Calculated properties

germanium-doped tetragonal Hf0.5Zr0.5O2 (P42/nmc) with 3.12% of cation sites taken by Ge and 3.12% of O sites empty without charge compensation, σ = 0, single SQS configuration, Zr16Hf15GeO62 by r2SCAN+rVV10 → Q_Bader(Ge), mean 0.42 e, Q_Bader(Hf), mean 2.73 e, Q_Bader(Zr), mean 2.68 e, Q_Bader(O), mean -1.36 e